Simulation summary

r2SCAN+D3(BJ) gives a 2D slab of TiCl3 (titanous chloride) (C2/c, no. 15) (1-layer-thick film) a magnetization M of 0.25 μB per atom. PBEsol predicts that a neutral Sb-on-In antisite (next to 4 Sb) in In2Al2AsSb3 (P3m1) (32-atom cell) has a theoretical electronic gap between occupied and empty levels of 0.000 eV. OFR2 predicts that Sb-site Pb (4-fold site) in Ba2Cu4AsSb3 (C222, no. 21) (site fraction 1/9) has a density of states within about 0.4 eV of the Fermi energy of 0.349 states/eV per atom. DD-r2SCANH gives Cs2KInF4 (cesium potassium indium fluoride) (Cm, no. 8) a theoretical band gap of 5.66 eV. PBEsol gives vanadium-site Ga (site 4 of 4) in VOF2 (vanadium(IV) oxyfluoride) (P1, no. 1) (site fraction 1/12) (remark: doubtful: the cells may differ in a second way, such as a distortion that only some of them made, so their differences needn't come from the stated change) a theoretical electronic gap between occupied and empty levels of 0.172 eV. r2SCAN gives the (10-10) facet of Y2SnC (yttrium tin carbide) (P63/mmc, no. 194) (9.3 Å slab) a density of states within about 0.2 eV of the Fermi energy of 0.392 states/eV per atom. PET-MAD-S 1.6 (machine-learned potential) predicts that HfAg4Zn5 (P4/mmm) has a lowest Γ-point phonon frequency excluding acoustic modes (imaginary reported as negative) of 48.07 cm-1. LDA predicts that the (100) facet of W5Ag3 intermetallic (Immm, no. 71) (8.3 Å slab) has a theoretical band gap of 0.00 eV. PBEsol gives Ag substituting for Na in Na2LiAu3 (P63/mmc) (1 in 12) a substitution energy of 0.64 eV. LDA gives the (11-20) facet of Sc4InBiN2 (scandium indium bismuth nitride) (P-6m2, no. 187) (8.2 Å slab) a density of states within about 0.2 eV of the Fermi energy of 0.672 states/eV per atom. r2SCAN+SOC gives a 2D slab of ordered SnS1.5Te0.5 (remark: doubtful) an electron affinity χ of 5.66 eV. LDA predicts that the (11-20) facet of MgCu2In intermetallic (P63/mmc, no. 194) (10.9 Å slab) has a work function Φ of 4.69 eV. PET-OMAD-S (machine-learned potential) predicts that In3Bi3Se7S (R3m, no. 160) has a modulus of rigidity (Hill average) of 10.89 GPa, a modulus of elasticity (Hill average) of 30.40 GPa, a maximum phonon frequency at Γ (simulation cell) of 248.0 cm-1, an In3Bi3Se8–In3Bi3S8 mixing energy (R-3m endmembers as reference) of 1.865 meV/atom, a ν_VRH of 0.396 and an aggregate compressional wave velocity VP of 3.178 km s⁻¹. r2SCAN gives the (010) facet of SrAu2Sn2 intermetallic (P21/m, no. 11) (9.2 Å slab) (remark: doubtful: the cells may differ in a second way, such as a distortion that only some of them made, so their differences needn't come from the stated change) a specific surface energy of 0.67 J m-2. LDA gives Ti4Pd4Zn (I4/mmm) a density of states within about 0.4 eV of the Fermi energy of 0.983 states/eV per atom. r2SCAN gives Ta-site Hf in TaVPd6 intermetallic (P4/mmm, no. 123) (site fraction 1/4) a unit cell dimension a of 5.546 Å, a cell length c of 3.918 Å, an average distance from the impurity site to the 12 nearest atoms of 2.801 Å and a ΔV/V (per-atom volumes) of 0.215 %. r2SCAN gives the (100) surface of SrPd2GaSi (P4/nmm) (6.4 Å film) a work function Φ of 3.47 eV. HSE06 predicts that the (11-20) facet of Sr2CaAg3 intermetallic (P-3m1, no. 164) (8.0 Å slab) has a density of states within about 0.2 eV of the Fermi energy of 0.602 states/eV per atom. N12 predicts that La2InGe2 (lanthanum indium germanide) (P4/mbm, no. 127) has a density of states within about 0.4 eV of the Fermi energy of 0.536 states/eV per atom. HSE06 predicts that Nb3VB4 (Pc) has a theoretical band gap of 0.00 eV. TM gives the (110) facet of Ru2RhNi2Al5 intermetallic (P4mm, no. 99) (8.4 Å slab) (remark: doubtful: it includes the strain energy of another functional's geometry) a specific surface energy of 2.41 J m-2. HISS predicts that a 2D slab of CrPS3Te (C2/m, no. 12) (2 layers thick) has a magnetization M of 0.50 μB per atom. revTPSS gives LaScGa2 intermetallic (P4/mmm, no. 123) a density of states within about 0.4 eV of the Fermi energy of 0.603 states/eV per atom. r2SCAN+rVV10 gives Bi substituting for Mn in Sc2Mn2O7 (Fd-3m) (1 in 8) a total magnetic moment per cell of 22 Bohr magnetons and a highest spin moment of any atom of 2.705 Bohr magnetons.